[r2SCAN] Zn4Ni2Sr3 (#12): stiffness coefficient c44 = 16.4 GPa, stiffness coefficient c55 = 16.8 GPa, stiffness coefficient c66 = 19.5 GPa, stiffness coefficient c15 = -1.6 GPa, stiffness coefficient c25 = -6.2 GPa, stiffness coefficient c35 = -1.6 GPa
[r²SCAN+U+rVV10] CoCuBr4 (#82): Cu 3d electron count per atom (filled states) = 9.4, occupied Cu 3d band centre relative to the VBM = -2.09 eV, Co 3d electron count per atom (filled states) = 7.3, occupied Co 3d band centre relative to the VBM = -3.50 eV, Br 4p electron count per atom (filled states) = 5.5, occupied Br 4p band centre relative to the VBM = -2.04 eV